Crystal & Space group & Method & Result \\
\hline
Ta$_6$Si & Cmmm & DFT-r2SCAN & volume 18 Å³/atom \\
Bi$_4$O$_2$(SO$_4$)S$_3$ & P$\bar{1}$ & r2SCAN+rVV10 & magnetic moment 0.0 μB/atom \\
Zn$_2$ZrO$_4$ & Pbcn & DFT-r2SCAN & density 5.59 g/cm³; energy above competing phases 127 meV/atom; cohesive energy 5.27 eV/atom \\
Ca$_2$ReO$_4$ & Pbca & DFT-HSE06 & volume 13 Å³/atom \\
CsMgMnBi2 & I-4m2 & DFT-r2SCAN & largest atomic moment 4.32 μB; magnetisation 0.27 T; size of the spin polarisation at Fermi level 100 %; lead of parallel spins over the best other order 36 meV per magnetic atom \\
HfMoO5 & P41212 & r2SCAN+rVV10 & density 5.27 g/cm³; energy above competing phases 92 meV/atom; cohesive energy 6.61 eV/atom \\
Zr$_2$GeO$_2$ & Pmma & DFT-r2SCAN & density 5.83 g/cm³; energy above competing phases 60 meV/atom; cohesive energy 6.72 eV/atom; states at Fermi level 0.16 per eV per atom \\
Mg2ZrB4O10 & Pc & diffusion Monte Carlo on cohesion (with LDA's fixed nodes, against r2SCAN) & correction by diffusion Monte Carlo to the cohesive energy -0.11 eV per atom \\
HgNb$_2$O$_6$ & Pbcn & DFT-r2SCAN & formation energy -2.3 eV/atom \\
Y$_6$O$_8$(O$_2$) & C2/m & DFT-r2SCAN & density 5.04 g/cm³; energy above competing phases 91 meV/atom; cohesive energy 6.86 eV/atom \\
Y2Co2Se5 & C2/c & r2SCAN+rVV10 & volume 25 Å³/atom \\
Bi$_3$O$_2$S$_3$ & I4/mmm & G0W0@HSE06 with spin-orbit coupling & inversion energy by G0W0 (negative if inverted) 0.70 eV; margin of the class by G0W0 0.70 eV; lasting inversion energy by G0W0 0.70 eV \\